According to DFT (r2SCAN), Ti₂WSi₆ (space group #21) has a ρ of 6.039 g cm⁻³, a mean nearest-neighbour distance of 2.534 Å, a lattice constant a of 4.686 Å, a lattice parameter b of 8.113 Å, a c lattice constant of 6.483 Å and a mean Ti-site bond distance (CN = 10) of 2.646 Å. According to DFT (r2SCAN), Ba₂Nb₂O₇ (space group #12) (at 16 GPa) has a ρ of 6.297 g cm⁻³, a mean nearest-neighbour distance of 1.959 Å, a minimum first-shell distance around O of 1.814 Å, a maximum first-shell bond length around oxygen of 2.017 Å and a ΔV/V_0 of -32.77 %. At the DFT (r2SCAN) level, MgO (space group P3m1) shows a ρ of 2.819 g cm⁻³, a mean nearest-neighbour distance of 1.973 Å, a lattice constant a of 3.243 Å and a mean Mg-site bond distance (CN = 4) of 1.976 Å. Measurements on MgO (periclase, Fm-3m) find a density of 3.58 g/cm³ (298 K). At the DFT (r2SCAN) level, CdZn₃Se₂Te₂ (space group #160) shows a ρ of 5.522 g cm⁻³, a mean nearest-neighbour distance of 2.553 Å, a lattice constant a of 4.232 Å, a c lattice constant of 41.98 Å and a mean Cd-site bond distance (CN = 4) of 2.723 Å. According to DFT (r2SCAN), LiCuAl₂S₄ (space group #82) has a ρ of 2.769 g cm⁻³, a mean nearest-neighbour distance of 2.285 Å, a lattice constant a of 5.396 Å, a c lattice constant of 10.41 Å and a mean S-site bond distance (CN = 4) of 2.310 Å. At the r2SCAN+D3(BJ) level, ordered Zr₀.₅Ti₂.₅Te₂ (space group #65) shows a ρ of 6.287 g cm⁻³, a mean nearest-neighbour distance of 2.810 Å, a lattice constant a of 4.989 Å, a lattice parameter b of 17.85 Å, a c lattice constant of 4.988 Å and a mean bond length at the Zr site for 10-fold coordination of 2.970 Å. At the DFT (r2SCAN) level, Ba₂MgS₂Cl₂ (space group #139) shows a ρ of 3.702 g cm⁻³, a mean nearest-neighbour distance of 2.771 Å, a lattice constant a of 4.942 Å, a c lattice constant of 15.94 Å and a first-shell ⟨d⟩ at the Cl site of 2.843 Å. At the rVV10 level, TiZrTaS₆ (space group #156) shows a ρ of 4.543 g cm⁻³, a mean nearest-neighbour distance of 2.511 Å, a lattice constant a of 3.520 Å, a c lattice constant of 17.45 Å and a mean Zr-site bond distance (CN = 6) of 2.553 Å. According to DFT (r2SCAN), VTiSi (space group #139) has a ρ of 4.909 g cm⁻³, a mean nearest-neighbour distance of 2.479 Å, a lattice constant a of 3.529 Å, a c lattice constant of 13.79 Å and a mean V-site bond distance (CN = 5) of 2.533 Å. At the DFT (r2SCAN) level, Ta₂V₂WMn (space group #99) shows a ρ of 13.15 g cm⁻³, a mean nearest-neighbour distance of 2.626 Å, a lattice constant a of 3.070 Å, a c lattice constant of 9.415 Å and a mean Mn-site bond distance (CN = 14) of 2.812 Å. At the DFT (r2SCAN) level, Y2PtGe (space group Amm2) shows a ρ of 8.163 g cm⁻³, a mean nearest-neighbour distance of 2.871 Å, a lattice constant a of 4.255 Å, a lattice parameter b of 3.928 Å, a c lattice constant of 10.85 Å and a mean Pt-site bond distance (CN = 9) of 2.958 Å. According to DFT (r2SCAN), Zr₃In (space group #223) has a ρ of 7.175 g cm⁻³, a mean nearest-neighbour distance of 2.905 Å, a lattice constant a of 5.644 Å and a mean In-site bond distance (CN = 12) of 3.155 Å. According to DFT (r2SCAN), Zr₄Nb₃VW₄ (space group #10) has a ρ of 10.51 g cm⁻³, a mean nearest-neighbour distance of 2.834 Å, a lattice constant a of 5.473 Å, a lattice parameter b of 5.376 Å, a c lattice constant of 7.678 Å and a lattice angle β of the conventional cell of 90.52 degrees. According to DFT (r2SCAN), HfTiCSb (space group #187) has a ρ of 9.260 g cm⁻³, a mean nearest-neighbour distance of 2.404 Å, a lattice constant a of 3.339 Å, a c lattice constant of 13.38 Å and a mean Ti-site bond distance (CN = 3) of 2.207 Å. According to DFT (r2SCAN), Ni2Pd7 (space group Fmmm) has a ρ of 11.27 g cm⁻³, a mean nearest-neighbour distance of 2.632 Å, a lattice constant a of 3.862 Å, a c lattice constant of 11.64 Å and a mean bond length at the Ni site for 12-fold coordination of 2.674 Å. At the DFT (PBEsol) level, TaAg (space group #12) shows a ρ of 14.21 g cm⁻³, a mean nearest-neighbour distance of 2.799 Å and a mean bond length at the Ag site for 12-fold coordination of 2.883 Å.